Simulation summary

1. HfGeO4 (I41/amd): r²SCAN theoretical band gap 4.96 eV
2. SnSi2CGe2 (Imm2, orthorhombic): optB88-vdW volume 20.0 Å³ per atom
3. Hf3TaO (Pm-3m, cubic): MACE-MPA-0 (machine-learned potential) formation energy -1.05 eV per atom
4. YIr4In (F-43m, cubic): r²SCAN volume 17.4 Å³ per atom
5. Ga2Al5As2Sb5 (R3m, rhombohedral): PBEsol (remark: without LO-TO splitting) highest zone-center phonon frequency 355 cm⁻¹
6. 1T-HfSe2 (P-3m1, trigonal), (0001) in-plane biaxial strain of +1.5%: r²SCAN+D3(BJ) energy relative to the unstrained cell 4.941 meV/atom, mean in-plane stress, positive in tension 2.121 GPa
7. LiZn2InO4 (I-42m, tetragonal): HSE06 theoretical smallest direct gap 2.715 eV, hole mass (harmonic mean over directions) 0.817 m_e, shear modulus (Hill average) 36.66 GPa, Young's modulus (Hill average) 98.49 GPa, elastic constant C11 120.7 GPa, elastic constant C12 93.96 GPa
8. CuInBr4 (I-4, tetragonal): PBEsol formation energy -0.76 eV per atom
9. SnSi5C2 (Amm2, orthorhombic): GFN1-xTB (tight binding) (remark: doubtful: it relaxed to a cell whose proportions differ from the given one's by over 8%) bulk modulus 133 GPa
10. stannite Cu2CoGeSe4: PBEsol density 5.806 g/cm³, mean distance to the nearest neighbour 2.344 Å, lattice constant a 5.473 Å, lattice constant c 10.97 Å, mean distance from the Ge site to its 4 nearest neighbours 2.457 Å [measured: density 5.55 g/cm³ (tetragonal, experimental density)]
11. ScZr3Al2 (P-4m2, tetragonal): MS0 formation energy -0.22 eV per atom
12. CsKAgSb (P21/m, monoclinic): HSE06 theoretical band gap 1.64 eV
13. Pt2SiGe (Pmc21): r²SCAN volume 15.8 Å³ per atom
14. LiCd2GaS4 (I-42m), -1.5% biaxial strain in the (001) plane: LDA volume 21.3 Å³ per atom
15. InVO4 (F-43m, cubic), lattice fixed to that of InTaO4: HSE06 theoretical band gap 4.49 eV
16. Ba2AsCl (P4/mmm, tetragonal): r²SCAN0 volume 35.9 Å³ per atom
17. CdI2-type VI2 (P-3m1, trigonal), -1.5% axial strain in the [1-100] direction: rVV10 (remark: without LO-TO splitting) highest zone-center phonon frequency 191 cm⁻¹
18. YMnIr2Al (I-4m2): HSEsol (remark: not the ground state) theoretical band gap 0.00 eV
19. zinc-blende SiGe, (110) in-plane biaxial strain of -1%: PBEsol volume 20.9 Å³ per atom
20. Hf3ZrC (Pm-3m): vdW-DF-C09 (remark: doubtful) density of states within about 0.2 eV of the Fermi level 1.206 states/eV per atom
21. Cd3ZnS3Te (Pm, monoclinic): Stillinger-Weber (force field) (remark: without LO-TO splitting) highest zone-center phonon frequency 427 cm⁻¹
22. VCr3B2 (Fmm2, orthorhombic), -0.8% axial strain in the [001] direction: PBEsol volume 9.4 Å³ per atom
23. alpha-Ti (P63/mmc, hexagonal), (10-10) in-plane biaxial strain of +1%: spline MEAM (force field) energy relative to the unstrained cell 1.846 meV/atom, mean in-plane stress, positive in tension 1.683 GPa
24. L10 AuCu, +1% axial strain in the [100] direction: PET-OMAD-S (machine-learned potential) energy relative to the unstrained cell 0.336 meV/atom, uniaxial stress, positive in tension 0.708 GPa